DFT results

NaLiZnSe2 in C2/m, monoclinic, (010) surface, slab thickness = 8.1 Å / AM05 / calculated band gap 2.0 eV
Ta2Sn3S2Se8 in P3m1, Br substituting for S (next to 3 Ta), 1 in 6 / HSE03 / density of states within about 0.4 eV of the Fermi level 0.260 states/eV per atom